Formula, Symmetry, System, Theory, Remark, Isotropic ⁴⁷Ti hyperfine coupling a [MHz]
cubic Y2O3, -, "Ti(Y) defect, charge 0, spin 1/2, on the Y site with 6 O at a mean 2.28 Å, about S6 symmetry, nucleus: Ti with 6 O at 2.14 to 2.16 Å, part of the defect and with the most spin", HSE06, "transition-metal guests' couplings missed their lab check; much of the isotropic part may be the PAW potential's error; the orbital term is left out, and may be large", 34.4
HfZrO4, Pc, "C on O's site next to Ti on Hf's site, polar orthorhombic phase, Hf and Zr in alternate (001) planes, charge -1, spin 1/2, on the O site with 2 Hf and 1 Zr at a mean 2.11 Å, about C1 symmetry, nucleus: Ti with 1 C at 1.90 Å and 6 O at 2.06 to 2.42 Å, part of the defect, 1.9 Å from the atom with the most spin", r2SCAN on HSE06 geometries, "transition-metal guests' couplings missed their lab check; this charge is never the stable one; much of the isotropic part may be the PAW potential's error; the orbital term is left out, and may be large; in a test radical the isotropic part was over 25% off the all-electron value", -0.39
rutile TiO2, -, "Ga(Ti)-V(O), charge 0, spin 1/2, about C1 symmetry, nucleus: Ti with 6 O at 1.86 to 2.03 Å, 2.83 Å from the atom with the most spin", HSE06, "hardly checked against measurements for such a metal; the defect's images may have set the spin's place; much of the isotropic part may be the PAW potential's error; the orbital term is left out, and may be large", 2.08
zircon-type HfSiO4, -, "B(Si)-Ti(Hf), charge 0, spin 1/2, about Cs symmetry, nucleus: Ti with 8 O at 1.98 to 2.28 Å, part of the defect, 2.03 Å from the atom with the most spin", DD-PBE0 on HSE06 geometries, "transition-metal guests' couplings missed their lab check; a lower, rearranged state exists; much of the isotropic part may be the PAW potential's error; the orbital term is left out, and may be large", 3.55